Calculated properties

- alpha-gallium mononitride, lithium-on-gallium substitution next to a silicon-on-gallium substitution, q = +1, S = 1, approximate C1 symmetry: r²SCAN on HSE06 geometries net spin on all the Ga atoms -0.05 electrons, net spin on all the Li atoms 0.05 electrons, net spin on all the N atoms 2.00 electrons, net spin on all the Si atoms 0.00 electrons